First-principles data

r²SCAN+rVV10 gives Cl8KScSn2 in P-1, #2 an average QTAIM atomic volume of K of 21.5 Å3, an average QTAIM atomic volume of Sc of 9.6 Å3, an average QTAIM atomic volume of Sn of 23.7 Å3 and an average QTAIM atomic volume of Cl of 30.5 Å3.
r2SCAN gives AuCa2Pt4Si3 in P-4m2, #115 an average QTAIM atomic volume of Ca of 12.9 Å3, an average QTAIM atomic volume of Pt of 24.3 Å3, an average QTAIM atomic volume of Au of 20.7 Å3 and an average QTAIM atomic volume of Si of 12.6 Å3.
r2SCAN gives Mg8CuAu2 in Immm an average QTAIM atomic volume of Mg of 7.8 Å3, an average QTAIM atomic volume of Cu of 46.4 Å3 and an average QTAIM atomic volume of Au of 50.9 Å3.
r2SCAN gives Mg2CuZn in P4/mmm an average QTAIM atomic volume of Mg of 6.1 Å3, an average QTAIM atomic volume of Cu of 25.9 Å3 and an average QTAIM atomic volume of Zn of 26.7 Å3.
r2SCAN predicts that Cu4GaZn3 in P4/mmm, #123 has an average QTAIM atomic volume of Cu of 12.7 Å3, an average QTAIM atomic volume of Zn of 12.2 Å3 and an average QTAIM atomic volume of Ga of 13.5 Å3.
r²SCAN+rVV10 predicts that C2H7NS in Cc, #9 has an average QTAIM atomic volume of C of 8.7 Å3, an average QTAIM atomic volume of H of 5.3 Å3, an average QTAIM atomic volume of N of 13.9 Å3 and an average QTAIM atomic volume of S of 32.4 Å3.
r²SCAN+U predicts that M-type hexaferrite BaFe12O19 has an average QTAIM atomic volume of Ba of 21.8 Å3, an average QTAIM atomic volume of Fe of 8.0 Å3 and an average QTAIM atomic volume of O of 12.3 Å3.
r²SCAN+rVV10 predicts that GeIrSe4 in C2/m, #12 has an average QTAIM atomic volume of Ge of 13.6 Å3, an average QTAIM atomic volume of Ir of 16.8 Å3 and an average QTAIM atomic volume of Se of 25.0 Å3.
r2SCAN gives B2CaIr2Rh in Cmmm, #65 an average QTAIM atomic volume of Ca of 12.1 Å3, an average QTAIM atomic volume of Rh of 16.3 Å3, an average QTAIM atomic volume of Ir of 18.3 Å3 and an average QTAIM atomic volume of B of 7.0 Å3.
r²SCAN+U+rVV10 predicts that SrCo2Br6 in C2/c has an average QTAIM atomic volume of Sr of 19.7 Å3, an average QTAIM atomic volume of Co of 14.1 Å3 and an average QTAIM atomic volume of Br of 37.5 Å3.
r2SCAN predicts that Ba4O12Ta2W in R3m, #160 has an average QTAIM atomic volume of Ba of 21.6 Å3, an average QTAIM atomic volume of Ta of 9.2 Å3, an average QTAIM atomic volume of W of 8.9 Å3 and an average QTAIM atomic volume of O of 13.2 Å3.
r2SCAN predicts that SrRhPdSn2 in P4/nmm has an average QTAIM atomic volume of Sr of 19.2 Å3, an average QTAIM atomic volume of Rh of 24.9 Å3, an average QTAIM atomic volume of Pd of 23.1 Å3 and an average QTAIM atomic volume of Sn of 23.3 Å3.
r2SCAN predicts that NiPdZr4 in Cmmm, #65 has an average QTAIM atomic volume of Zr of 17.6 Å3, an average QTAIM atomic volume of Ni of 19.8 Å3 and an average QTAIM atomic volume of Pd of 23.2 Å3.
r²SCAN+rVV10 gives C10H20N2O2 in P-1, #2 an average QTAIM atomic volume of C of 7.9 Å3, an average QTAIM atomic volume of H of 6.5 Å3, an average QTAIM atomic volume of O of 16.5 Å3 and an average QTAIM atomic volume of N of 13.2 Å3.
r²SCAN+U gives SrNi2V2O8 in R-3 an average QTAIM atomic volume of Sr of 17.6 Å3, an average QTAIM atomic volume of Ni of 8.4 Å3, an average QTAIM atomic volume of V of 7.3 Å3 and an average QTAIM atomic volume of O of 13.2 Å3.
r2SCAN gives Al8Fe4Nd in I4/mmm, #139 an average QTAIM atomic volume of Nd of 18.7 Å3, an average QTAIM atomic volume of Fe of 19.3 Å3 and an average QTAIM atomic volume of Al of 12.3 Å3.
r²SCAN+rVV10 predicts that SrGa2Bi2 in P2/m has an average QTAIM atomic volume of Sr of 21.8 Å3, an average QTAIM atomic volume of Ga of 22.5 Å3 and an average QTAIM atomic volume of Bi of 44.0 Å3.
r2SCAN gives CaZn5 in P6/mmm, #191 an average QTAIM atomic volume of Ca of 14.2 Å3 and an average QTAIM atomic volume of Zn of 17.6 Å3.
r2SCAN predicts that ordered Sc2AsSe0.5S0.5 in P2/m, #10 has an average QTAIM atomic volume of Sc of 11.1 Å3, an average QTAIM atomic volume of As of 29.3 Å3, an average QTAIM atomic volume of Se of 28.9 Å3 and an average QTAIM atomic volume of S of 26.8 Å3.
r2SCAN gives MgAl2GeN4 in I-42m an average QTAIM atomic volume of Mg of 5.0 Å3, an average QTAIM atomic volume of Al of 3.9 Å3, an average QTAIM atomic volume of Ge of 8.8 Å3 and an average QTAIM atomic volume of N of 16.7 Å3.
r2SCAN gives MgSc3Se8Y3 in R-3m, #166 an average QTAIM atomic volume of Y of 15.5 Å3, an average QTAIM atomic volume of Mg of 6.0 Å3, an average QTAIM atomic volume of Sc of 11.5 Å3 and an average QTAIM atomic volume of Se of 32.7 Å3.
r²SCAN+U+rVV10 gives KCuMgCl5 in C2/c an average QTAIM atomic volume of K of 20.7 Å3, an average QTAIM atomic volume of Cu of 13.5 Å3, an average QTAIM atomic volume of Mg of 5.5 Å3 and an average QTAIM atomic volume of Cl of 31.1 Å3.
r2SCAN predicts that InNiSb in F-43m, #216 has an average QTAIM atomic volume of Ni of 14.7 Å3, an average QTAIM atomic volume of In of 19.4 Å3 and an average QTAIM atomic volume of Sb of 26.1 Å3.
r²SCAN+rVV10 gives Cl3I2Np in Imm2, #44 an average QTAIM atomic volume of Np of 18.6 Å3, an average QTAIM atomic volume of I of 51.1 Å3 and an average QTAIM atomic volume of Cl of 34.2 Å3.
r²SCAN+rVV10 predicts that Pt2IrSe6 in C2/m has an average QTAIM atomic volume of Pt of 17.6 Å3, an average QTAIM atomic volume of Ir of 17.3 Å3 and an average QTAIM atomic volume of Se of 23.9 Å3.
r2SCAN predicts that La2Pd4Sb3Sn in P-4m2, #115 has an average QTAIM atomic volume of La of 23.5 Å3, an average QTAIM atomic volume of Pd of 21.3 Å3, an average QTAIM atomic volume of Sn of 22.3 Å3 and an average QTAIM atomic volume of Sb of 24.6 Å3.
r²SCAN+rVV10 gives Ga2HgSTe3 in P1, #1 an average QTAIM atomic volume of Hg of 27.8 Å3, an average QTAIM atomic volume of Ga of 16.7 Å3, an average QTAIM atomic volume of Te of 38.6 Å3 and an average QTAIM atomic volume of S of 29.8 Å3.
r2SCAN gives In4Pd2Tb5 in Pbam, #55 an average QTAIM atomic volume of Tb of 19.0 Å3, an average QTAIM atomic volume of Pd of 25.0 Å3 and an average QTAIM atomic volume of In of 30.8 Å3.
r²SCAN+U+rVV10 predicts that Tl3CoBr6 in Cmc21 has an average QTAIM atomic volume of Tl of 30.1 Å3, an average QTAIM atomic volume of Co of 14.0 Å3 and an average QTAIM atomic volume of Br of 37.4 Å3.
r²SCAN+U+rVV10 predicts that Br6Cs2MnV in Fm-3m, #225 has an average QTAIM atomic volume of Cs of 36.2 Å3, an average QTAIM atomic volume of Mn of 12.1 Å3, an average QTAIM atomic volume of V of 12.5 Å3 and an average QTAIM atomic volume of Br of 34.7 Å3.
r2SCAN predicts that SrTa2O6 in P-31m has an average QTAIM atomic volume of Sr of 17.8 Å3, an average QTAIM atomic volume of Ta of 9.0 Å3 and an average QTAIM atomic volume of O of 15.7 Å3.
r²SCAN+rVV10 gives CoTe8Ti4 in C2/m, #12 an average QTAIM atomic volume of Co of 12.9 Å3, an average QTAIM atomic volume of Ti of 11.0 Å3 and an average QTAIM atomic volume of Te of 33.1 Å3.